Computed values

r2SCAN with HSE06 band edges run on distorted perovskite CaHfS3, N on the S site (N(S)), site 4c at 0.47 0.25 0.62 finished: transition level above valence band (+3/-1) = 0.35 eV, transition level below conduction band (+3/-1) = 1.99 eV